With TM, we obtain for rhombohedral ordered Ti0.5Hf0.5N (R-3m) (at 4 GPa) a calculated VBM–CBM gap of 0.00 eV.
With HSE06, we obtain for rhombohedral F6 Ga1 Tl1 (R-3) (+1.5% biaxial strain in the (0001) plane) a calculated VBM–CBM gap of 4.90 eV.
With r²SCANh, we obtain for rhombohedral Sb2Te3 (R-3m) a calculated VBM–CBM gap of 0.50 eV. Experiment gives Sb2Te3 (R-3m) a band gap of 0.3 eV (300 K).
Calculations on C2H10N2OS3W (P21/c) with r²SCAN+D3(BJ) yield a calculated VBM–CBM gap of 2.83 eV.
With HISS, we obtain for hexagonal Al1 Pd3 (P63/mmc) a calculated VBM–CBM gap of 0.00 eV.
Calculations on orthorhombic Ir1 Mn1 Pt1 Ti1 (Pmmm) with PBEsol+DMFT yield a calculated VBM–CBM gap of 0.00 eV.
With N12, we obtain for triclinic C14H12N2Se4 (P-1) a calculated VBM–CBM gap of 0.00 eV.
Calculations on monoclinic Bi6 Pt4 Sr1 (C2/c) with HSE06 yield a calculated VBM–CBM gap of 0.00 eV.
Calculations on WTa3Te8 (P-6m2) (at 2 GPa) with HSE06 yield a calculated VBM–CBM gap of 0.00 eV.
With GGA-PBEsol, we obtain for hexagonal Li1 S1 (P63/mmc) (+4.5% biaxial strain in the (0001) plane) a calculated VBM–CBM gap of 1.24 eV.
With HSE06, we obtain for rhombohedral Bi1 La1 O6 Pb1 Zr1 (R3) a calculated VBM–CBM gap of 3.92 eV.
Calculations on tetragonal Cu2 Ni5 Ti1 (I4/mmm) (-1.6% biaxial strain in the (001) plane) with HSE06 yield a calculated VBM–CBM gap of 0.00 eV.